Calculated properties

An In atom (with a share of the trapped electrons; neighbours O at 2.09, 2.21, 2.30 and 2.38 Å; nearest metal In at 3.06 Å; 1.84 Å from the defect) at an O vacancy with one H 2.8 Å away (charge -1; as H on metal; the missing O was bonded to 4 In; the metals nearest to the vacant site are In at 1.8 Å, In at 2.1 Å, In at 2.1 Å, In at 2.6 Å and In at 3.7 Å) in amorphous In₂O₃ (a-In₂O₃) was studied in LAK on r2SCAN geometries (remark: such values missed their lab check, which had only other elements; a learned potential made the glass; it may ionize in a larger cell; metals trap two of the electrons, and in HSE06 such forms are almost never as stable as charge +1), where its quadrupole coupling C_Q of ¹¹⁵In equals -257 MHz and its field-gradient asymmetry η equals 0.55. S on O's site next to Zn on Ga's site in β-Ga2O3 (C2/m) (charge +3, on the Ga site with 6 O at 1.94 to 2.08 Å and the O site with 4 Ga at 1.87 to 2.07 Å, atom: Zn with 4 O at 1.86 to 2.23 Å and 1 S at 2.31 Å, part of the defect) was studied in PBEsol ΔSCF on r2SCAN geometries (remark: such values missed their lab check, which had only other elements), where its core-level Zn 2p binding-energy shift (relative to Zn on Ga's site at charge -1) equals 2.18 eV. Within optB86b-vdW, a parallel bilayer of MoSi2N4 sliding from AbBcBbA BcCaCcB to AbBcBbA CaAbAaC stacking (at +2% biaxial strain, sites lettered from the bottom, anions in capitals) (remark: the same calculation in r2SCAN+rVV10 missed its lab check) is found to have a width of a shear domain wall (Frenkel-Kontorova model) of 6.69 nm. Vacancy-assisted Re migration in molybdenum monophosphide (#187) (replacing molybdenum, with a molybdenum-site vacancy as its partner) was studied in RPBE on r2SCAN geometries (remark: not checked against measurements), where its solute-vacancy binding energy (positive if they attract) equals 0.11 eV. Within optB88-vdW//rev-vdW-DF2, the reaction Ru(CH2CHCHCH2)(PhEt)* → Ru(cyclo[C(CHCH3)CHCHCHCHCH])(CH2CHCHCH2)* + H* on Ru(0001) precovered with 7.5 O per nm² (1.59 nm² cell, PhEt: ethylbenzene) (remark: the same calculation in rev-vdW-DF2 missed its lab check on clean surfaces' barriers) is found to have an energy of the transition state relative to the gas-phase reactant of -2.00 eV and an energy of the transition state less that on the clean surface, both relative to the gas of 0.74 eV. (001)-oriented polar orthorhombic ZrO₂ (space group Pca2_1) between short-circuited titanium-terminated TiN(111) electrodes (8 cation planes thick, rock-salt TiN strained to fit the film, abrupt single-domain model, polarization counted from cubic fluorite, with 1/2 F added for each outermost cation at its top interface, polarized toward the top interface, planes counted from the interface that the polarization points away from) was studied in r2SCAN+rVV10 (remark: not checked against measurements), where its mean cation Bader charge in cation plane 7 equals 2.64 e and its mean cation Bader charge in cation plane 8 equals 2.09 e. interstitial O near the interface of SiO2 on Si0.5Ge0.5(001) strained to Si (1.7 Å into the Si0.5Ge0.5 from interface 1, bonded to 2 Si at charge 0, bonded to 3 Si at charge -2) was studied in HSE06 (remark: one site in one model; one charge is only metastable; its depth differs with its charge; this method missed its lab check), where its transition level above valence band of Si0.5Ge0.5 (0/-1) equals 4.34 eV, its transition level below conduction band of Si0.5Ge0.5 (0/-1) equals -3.60 eV, its transition level above valence band of amorphous SiO2 (0/-1) equals 8.33 eV, its transition level below conduction band of amorphous SiO2 (0/-1) equals -0.86 eV, its transition level above valence band of Si0.5Ge0.5 (0/-2) equals 2.42 eV and its transition level below conduction band of Si0.5Ge0.5 (0/-2) equals -1.69 eV. The etch step Br2(g) → Br (on 1 As) + Br (on 1 In) (Br2 breaking its Br-Br bond) on adsorbate-free InAs(110) (1.57 nm² surface cell) was studied in transition-state theory on RPBE//r2SCAN+rVV10 (remark: not checked against measurements; a barrierless path may exist; the saddle may be that of another motion), where its log10 of the rate constant of crossing the barrier in s⁻¹ (from the adsorbed state, 25 °C) equals 8.9, its log10 of the rate constant of crossing the barrier in s⁻¹ (from the adsorbed state, 250 °C) equals 10.4 and its log10 of the rate constant of crossing the barrier in s⁻¹ (from the adsorbed state, 600 °C) equals 11.2.